Simulation summary

AlCu2Rh (space group F-43m, No. 216) was studied in MS-PBEl, where its N(E) within ~0.2 eV of EF equals 0.425 states/eV per atom and its average vF equals 6.485 10⁵ m/s.